{"formula": "CdClI", "sg": "P2_1/m", "xc": "HSE12", "computed band gap [eV]": 3.81}
{"formula": "BiSbS4", "sg": "P1", "case": "ordered P1 structure with 60% unlike-atom pairs", "xc": "GW (G0W0@PBE)", "computed band gap [eV]": 1.48}
{"formula": "iron antimonate", "sg": "I4_1md", "xc": "r²SCAN", "computed band gap [eV]": 1.19}
{"formula": "SbSeCl", "sg": "P63mc", "xc": "GW (G0W0@PBE)", "computed band gap [eV]": 1.58}
{"formula": "Mn6ZnSn", "sg": "Pm", "case": "at 4 GPa", "xc": "HISS", "computed band gap [eV]": 0.00}
{"formula": "Ir5Ni3", "sg": "I-4m2", "xc": "r²SCAN-L", "computed band gap [eV]": 0.00}
{"formula": "Ir3PdCu2", "sg": "P4mm", "xc": "r²SCAN", "computed band gap [eV]": 0.00}
{"formula": "C2H12B2N2", "sg": "P2_1/c", "case": "at 6 GPa", "xc": "HSE06+D3", "computed band gap [eV]": 7.59}